{"formula": "NbVNi2", "sg": "Imma, #74", "xc": "DFT (LDA)", "DOS near EF (about ±0.4 eV) [states/eV per atom]": 0.898}